Computed values

crystal, symmetry, case, functional, static dielectric constant εs (AMSET input), ħω_po [meV]
BiIrS, P213, -, phonons at Γ and the response to a field (r²SCAN), 25.8, 20
BeO2Zn, I-42d, "temperature: 300, bands: hse06, carriers: electrons, doping: 18", phonons at Γ and the response to a field (r²SCAN), 8.5, 76